Computed values

PET-MAD, by classical dynamics gives CuZr3PS4 (P2/m) (element: Cu, temperature: 600, vacancies: 0) (remark: an upper limit) a log10 of Cu's tracer diffusion coefficient (or its upper limit) at 600 K in the perfect crystal, in dynamics under a universal potential of -5.32 cm²/s.
PET-MAD, by classical dynamics predicts that SrCu2GeS4 (I222) (element: Cu, temperature: 600, vacancies: 0) (remark: an upper limit) has a log10 of Cu's tracer diffusion coefficient (or its upper limit) at 600 K in the perfect crystal, in dynamics under a universal potential of -8.07 cm²/s and a log10 of Cu's ionic conductivity (or its upper limit) at 600 K in the perfect crystal, in dynamics under a universal potential of -3.51 S/cm.
PET-MAD, by classical dynamics gives CuNb3PS4 (Pmm2) (element: Cu, temperature: 600, vacancies: 0) (remark: an upper limit) a log10 of Cu's tracer diffusion coefficient (or its upper limit) at 600 K in the perfect crystal, in dynamics under a universal potential of -6.81 cm²/s.
PET-MAD, by classical dynamics predicts that CsCu2Br3 (Cmcm) (element: Cu, temperature: 600, vacancies: 0) has a log10 of Cu's tracer diffusion coefficient (or its upper limit) at 600 K in the perfect crystal, in dynamics under a universal potential of -6.33 cm²/s, a log10 of Cu's ionic conductivity (or its upper limit) at 600 K in the perfect crystal, in dynamics under a universal potential of -1.18 S/cm and an activation energy of Cu's diffusion in the perfect crystal, in dynamics under a universal potential of 0.50 eV.